DD-PBE0 on HSE06 geometries run on silicon-I, Ru_i defect, charge -1, spin 1/2, about D2d symmetry, nucleus: Si with 4 Si at 2.35 to 2.36 Å, 4.48 Å from the atom with the most spin, mean of 4 alike (remark: the isotropic part lacks core polarization) finished: isotropic ²⁹Si hyperfine coupling a = 2.99 MHz, axial ²⁹Si hyperfine coupling b (A∥ = a + 2b) = -0.28 MHz
PBEsol on HSE06 geometries run on quartz (silica) [P3_221, #154], H_i–H_i, charge -1, spin 1/2, about C2 symmetry, nucleus: Si with 4 O at 1.58 to 1.63 Å, 2.71 Å from the atom with the most spin, mean of 2 alike (remark: this charge is never the stable one; the isotropic part lacks core polarization) finished: isotropic ²⁹Si hyperfine coupling a = -2.90 MHz, axial ²⁹Si hyperfine coupling b (A∥ = a + 2b) = -0.51 MHz
HSE06 run on 4H-silicon carbide, Fe_Si defect, 4H polytype, charge 0, spin 2, on the hexagonal site of Si, about Cs symmetry, nucleus: Si with 4 C at 1.88 to 1.90 Å, 3.07 Å from the atom with the most spin, mean of 2 alike (remark: the isotropic part lacks core polarization) finished: isotropic ²⁹Si hyperfine coupling a = -8.22 MHz, axial ²⁹Si hyperfine coupling b (A∥ = a + 2b) = -0.36 MHz
PBEsol on HSE06 geometries run on β-silicon nitride [P6_3/m, #176], C_i defect, charge +1, spin 1/2, about C1 symmetry, nucleus: Si with 4 N at 1.71 to 1.91 Å, 2.76 Å from the atom with the most spin (remark: the isotropic part lacks core polarization) finished: isotropic ²⁹Si hyperfine coupling a = -61.3 MHz, axial ²⁹Si hyperfine coupling b (A∥ = a + 2b) = -3.95 MHz